1. Lu (P63/mmc): PBEsol density of states within about 0.2 eV of the Fermi level 1.590 states/eV per atom, mean Fermi velocity 3.323 10⁵ m/s
2. rock-salt InN (Fm-3m), (001) surface, 13.9 Å film: PW91 (remark: doubtful) density of states within about 0.2 eV of the Fermi level 0.117 states/eV per atom
3. tungsten silicide WSi2, (0001) slab, ~9 Å thick, outermost Si replaced by As: PBEsol density of states within about 0.2 eV of the Fermi level 0.620 states/eV per atom
4. titanium molybdenum carbide TiMoC (P3m1, no. 156): PBEsol density of states within about 0.2 eV of the Fermi level 0.633 states/eV per atom, mean Fermi velocity 2.082 10⁵ m/s
5. strontium copper oxide Sr2CuO4, (001) slab, thickness t ≈ 12 Å (ordered-cell indices): r2SCAN (remark: doubtful) density of states within about 0.2 eV of the Fermi level 0.395 states/eV per atom
6. Ag, (111) slab, ~9 Å thick, outermost Ag replaced by Fe: LDA density of states within about 0.2 eV of the Fermi level 1.471 states/eV per atom, spin polarisation near the Fermi level -77.26 %, largest spin moment on one atom 2.977 μB
7. zirconium titanium silicide ZrTiSi2 (P2_1/m, no. 11), (010)-oriented surface, 7.4 Å thick film: PBEsol density of states within about 0.2 eV of the Fermi level 0.588 states/eV per atom
8. zirconium titanium carbide ZrTiC2 (R-3m, no. 166), (11-20)-oriented surface, 8.0 Å thick film: PBEsol density of states within about 0.2 eV of the Fermi level 0.424 states/eV per atom
9. tungsten molybdenum telluride WMoTe4 (Pmn2_1, no. 31), free-standing 2D crystal, 2-layer slab: optB88-vdW density of states within about 0.2 eV of the Fermi level 0.226 states/eV per atom
10. zirconium boride ZrB2, (11-20) slab, ~8 Å thick, outermost Zr replaced by Ti: rev-vdW-DF2 density of states within about 0.2 eV of the Fermi level 0.482 states/eV per atom
11. vanadium sulfide VS2 (P-3m1, no. 164), free-standing 2D crystal, number of layers: 1: r²SCAN+rVV10 density of states within about 0.2 eV of the Fermi level 0.762 states/eV per atom
12. AuBe (P213), (001) surface, 11.6 Å film: PBEsol+D3(BJ) density of states within about 0.2 eV of the Fermi level 0.197 states/eV per atom
13. Pt2SSe3 (Cm, no. 8): LDA density of states within about 0.2 eV of the Fermi level 0.156 states/eV per atom
14. CsCl-type MgRh, (110)-oriented surface, 11.0 Å thick film: rVV10 (remark: doubtful) density of states within about 0.2 eV of the Fermi level 0.794 states/eV per atom
15. AlRu, (110) film, about 8 Å thick, with Ga for the outermost Al: PBEsol density of states within about 0.2 eV of the Fermi level 0.929 states/eV per atom
16. LaCuAl3 intermetallic (I4mm, no. 107), (100)-oriented surface, 6.5 Å thick film: PBE+D3(BJ) density of states within about 0.2 eV of the Fermi level 0.615 states/eV per atom
17. WC-type MoP, (11-20)-oriented surface, 9.6 Å thick film: r²SCAN+rVV10 density of states within about 0.2 eV of the Fermi level 0.834 states/eV per atom
18. indium lead telluride InPb4Te5 (I4/mmm, no. 139), (110)-oriented surface, 12.8 Å thick film: PBE density of states within about 0.2 eV of the Fermi level 0.155 states/eV per atom
19. MnFeNi2 intermetallic (I-4m2, no. 119): LDA density of states within about 0.2 eV of the Fermi level 0.930 states/eV per atom, mean Fermi velocity 2.490 10⁵ m/s, spin polarisation near the Fermi level -26.26 %, largest spin moment on one atom 3.029 μB
20. ZrGe (Fm-3m), (001) surface, 10.8 Å film: LDA density of states within about 0.2 eV of the Fermi level 0.231 states/eV per atom
21. rhenium cobalt boride ReCoB, (100) slab, ~8 Å thick, outermost Co replaced by Pt: PBEsol density of states within about 0.2 eV of the Fermi level 0.684 states/eV per atom
22. trirutile Fe2TeO6, (001)-oriented surface, 13.4 Å thick film: PBE+U (remark: not the ground state; doubtful) density of states within about 0.2 eV of the Fermi level 0.222 states/eV per atom, spin polarisation near the Fermi level -2.98 %
23. Fe2AsI (P-6m2, no. 187), (11-20)-oriented surface, 7.5 Å thick film: PBE density of states within about 0.2 eV of the Fermi level 0.973 states/eV per atom, spin polarisation near the Fermi level -38.19 %, largest spin moment on one atom 2.440 μB
24. PtCu3 intermetallic (Pmmm, no. 47), (110)-oriented surface, 4.3 Å thick film: PBE (remark: doubtful) density of states within about 0.2 eV of the Fermi level 0.543 states/eV per atom